{"formula": "β-gallium(III) oxide", "case": "Li_Ga", "xc": "the study of a defect (r2SCAN, against HSE06's band edges, with one trapped carrier's self-interaction removed)", "ΔEf of the defect at midgap under optimal growth conditions for its formation [eV]": 3.30}
{"formula": "wurtzite-stannite Cu2HgGeS4", "sg": "Pmn21", "case": "Ag_i", "xc": "the study of a defect (r2SCAN, against HSE06's band edges)", "ΔEf of the defect at midgap under optimal growth conditions for its formation [eV]": 1.38, "energy to form the interstitial from its elemental reservoir at a mid-gap Fermi level [eV]": 1.27}
{"formula": "BiIn3S4", "sg": "Cc", "case": "interstitial H", "xc": "the study of a defect (r2SCAN+rVV10, against HSE06's band edges)", "ΔEf of the defect at midgap under optimal growth conditions for its formation [eV]": 0.58}
{"formula": "copper(I) thiocyanate (CuSCN)", "sg": "P63mc", "case": "As_S", "xc": "the study of a defect (r2SCAN, against HSE06's band edges)", "ΔEf of the defect at midgap under optimal growth conditions for its formation [eV]": 0.95}
{"formula": "Hf7TiO16", "sg": "P-1", "case": "Al on Hf's site", "xc": "the study of a defect (r2SCAN, against HSE06's band edges)", "ΔEf of the defect at midgap under optimal growth conditions for its formation [eV]": 1.56}
{"formula": "In2AlSb3", "sg": "I-4m2", "case": "S_i", "xc": "the study of a defect (r2SCAN+rVV10, against HSE06's band edges)", "ΔEf of the defect at midgap under optimal growth conditions for its formation [eV]": 2.06, "energy to form the interstitial from its elemental reservoir at a mid-gap Fermi level [eV]": 0.28}
{"formula": "In4GeS4", "sg": "Pa-3", "case": "Cd on In's site", "xc": "the study of a defect (r2SCAN, against HSE06's band edges, with one trapped carrier's self-interaction removed)", "ΔEf of the defect at midgap under optimal growth conditions for its formation [eV]": 1.14}
{"formula": "Cd4Se3S", "sg": "Pmn21", "case": "Na_Cd", "xc": "the study of a defect (r2SCAN+rVV10, against HSE06's band edges, with one trapped carrier's self-interaction removed)", "ΔEf of the defect at midgap under optimal growth conditions for its formation [eV]": 0.68}
{"formula": "Zr3O3N2", "sg": "Cmcm", "case": "interstitial F", "xc": "the study of a defect (r2SCAN, against HSE06's band edges)", "ΔEf of the defect at midgap under optimal growth conditions for its formation [eV]": 1.19, "energy to form the interstitial from its elemental reservoir at a mid-gap Fermi level [eV]": -3.40}
{"formula": "monoclinic calcium gallate", "case": "vanadium on the gallium site", "xc": "the study of a defect (r2SCAN, against HSE06's band edges)", "ΔEf of the defect at midgap under optimal growth conditions for its formation [eV]": -0.37}
{"formula": "Ag3Cu3P2S8", "sg": "P1", "case": "Al_i", "xc": "the study of a defect (r2SCAN, against HSE06's band edges)", "ΔEf of the defect at midgap under optimal growth conditions for its formation [eV]": 3.58, "energy to form the interstitial from its elemental reservoir at a mid-gap Fermi level [eV]": 0.94}
{"formula": "TlY(BO3)2", "sg": "R-3", "case": "O vacancy", "xc": "the study of a defect (r2SCAN, against HSE06's band edges)", "ΔEf of the defect at midgap under optimal growth conditions for its formation [eV]": 3.31}
{"formula": "Ag3Hg2In3Te8", "sg": "P-4", "case": "Cu_i", "xc": "the study of a defect (r2SCAN+rVV10, against HSE06's band edges)", "ΔEf of the defect at midgap under optimal growth conditions for its formation [eV]": 0.74, "energy to form the interstitial from its elemental reservoir at a mid-gap Fermi level [eV]": 0.72}
{"formula": "Cd4BeTe5", "sg": "I-4", "case": "Sb_Te", "xc": "the study of a defect (r2SCAN+rVV10, against HSE06's band edges, with one trapped carrier's self-interaction removed)", "ΔEf of the defect at midgap under optimal growth conditions for its formation [eV]": 0.47, "defect formation energy E_f (most stable site, EF at mid-gap, growth conditions favoring the defect) [eV]": 0.47}
{"formula": "MgBe2S3", "sg": "Cc", "case": "P_S", "xc": "the study of a defect (r2SCAN, against HSE06's band edges)", "ΔEf of the defect at midgap under optimal growth conditions for its formation [eV]": 1.15}
{"formula": "Mg2GeS4", "sg": "Pnma", "case": "P_S", "xc": "the study of a defect (r2SCAN, against HSE06's band edges)", "ΔEf of the defect at midgap under optimal growth conditions for its formation [eV]": 1.85, "defect formation energy E_f (most stable site, EF at mid-gap, growth conditions favoring the defect) [eV]": 1.85}